DFT results

| crystal | space group | case | method | remark | result |
|---|---|---|---|---|---|
| LiYS₂ | I4̄2d | - | r²SCAN | - | wavenumber of the lowest-lying optical phonon at the Brillouin zone centre (negative if imaginary) 85.53 cm-1; ⟨ε∞⟩ 4.026; n∞ (orientational average) 2.006; birefringence (ne − no) 0.046 |
| Sn₂GeS₃Se₃ | P3m1 | - | rVV10 | without LO-TO splitting | highest optical phonon frequency at Γ 310 cm-1 |
| CoNiGeSi₃ | R3m | -0.8% uniaxial strain along [0001] | HSE | - | calculated bandgap 0.00 eV |
| Cu₂HgSnS₄ | I4̄2m | -2.4% uniaxial strain along [100] | optPBE-vdW | - | V/N 22.3 Å³/atom |
| CrAu₄ | C2/m | +3% biaxial strain in the (001) plane | HISS | - | calculated bandgap 0.00 eV |
| Ba₄Hf₃O₁₀ | I4/mmm | - | r²SCAN | without LO-TO splitting | highest optical phonon frequency at Γ 709 cm-1 |
| MgIrNi₂C | P4/mmm | - | OFR2 | - | near-Fermi-level density of states (DOS, window half-width ≈ 0.2 eV) 0.562 states/eV per atom |
| CdMg₄S₂Te₃ | Cm | - | r2SCAN+rVV10 | - | electron effective mass 0.22 m0 |
| TiIrCu₄ | F4̄3m | - | HSE12 | - | near-Fermi-level density of states (DOS, window half-width ≈ 0.2 eV) 0.616 states/eV per atom |
| RbTaSCl4 | C2 | -2% biaxial strain in the (010) plane | GGA-PBEsol | - | a-axis length 11.38 Å; lattice parameter b 5.190 Å; lattice constant c 6.886 Å; ρ 3.873 g/cm^3; nearest-neighbor distance averaged over all atoms 2.452 Å; shortest Cl nearest-neighbour distance 2.353 Å |
| Tl₃TaTe₄ | I4̄3m | - | LDA | - | electron effective mass 0.57 m0 |
| GaB₄P₅ | R3m | - | HISS | - | V/N 13.0 Å³/atom |
| MnPd₂In | Fm3̄m | +0.75% biaxial strain in the (001) plane | LDA | - | calculated bandgap 0.00 eV |
| Al₃P₂As | I4̄m2 | -0.5% biaxial strain in the (110) plane | GGA-PBEsol | - | E_strained − E_unstrained 0.420 meV/atom; mean in-plane stress (negative in compression) -0.605 GPa |
| PbSnSSe | R3m | - | GGA-PBEsol | - | c44 50.92 GPa; Poisson's ratio (Hill) 0.264; longitudinal sound velocity vl (polycrystalline) 3.793 km s⁻¹; vt (polycrystal) 2.148 km s⁻¹; Debye temperature ΘD from the average sound velocity 240.2 K |
| La₂YFe₃Si₆ | C2/m | - | HSE | - | V/N 17.2 Å³/atom |